perovskite BaTiO3 with 1 In and 1 Nb both substituting for Ti per 8 formula units, lowest-energy config. found, stress = 0, SG Cm by r2SCAN+rVV10 (remark: not checked against measurements) => Ti-site ECoN 4.9, maximum displacement of titanium atoms from their ideal sites 0.21 Å, mean Nb–X distance (X = bonded atom) 1.984 Å, shortest nearest-neighbour bond length at Nb sites 1.930 Å, Nb-site ECoN 5.8, maximum displacement of niobium atoms from their ideal sites 0.09 Å
Zn-Ti codoped zincblende Al0.75Sc0.25N with 8.33% and 8.33% of the cations replaced, respectively, fully relaxed, single Al28Sc12Ti4Zn4N48 SQS by r2SCAN+rVV10 => effective coordination of Ti atoms 3.9, average length of bonds to Ti 1.924 Å, effective coordination of N atoms 3.8, average length of bonds to N 1.945 Å
Mg-Ti codoped zincblende Al0.67Sc0.33N with 4.17% and 4.17% of the cations replaced, respectively, fully relaxed, single Al28Sc16Ti2Mg2N48 SQS by r2SCAN+rVV10 => effective coordination of Ti atoms 4.0, average length of bonds to Ti 1.930 Å, effective coordination of N atoms 3.8, average length of bonds to N 1.957 Å
non-polar orthorhombic HfO2 (space group Pbcn) doped with 6.25 cat.% Ti, Hf30Ti2O64 SQS supercell, one configuration, matched to the polar phase's (001) plane at 0% biaxial strain, own lowest-energy orientation by r2SCAN+rVV10 => effective coordination of Ti atoms 5.7, average length of bonds to Ti 1.982 Å, effective coordination of Hf atoms 5.9, average length of bonds to Hf 2.091 Å, effective coordination of O atoms 2.9, average length of bonds to O 2.082 Å
rock salt Al0.67Sc0.33N with Ca on 2.08% of the cation sites and Ti on 2.08% of the cation sites, stress-free, one quasi-random Al30Sc16TiCaN48 cell by r2SCAN+rVV10 => effective coordination of Ti atoms 5.9, average length of bonds to Ti 2.072 Å, effective coordination of N atoms 5.8, average length of bonds to N 2.103 Å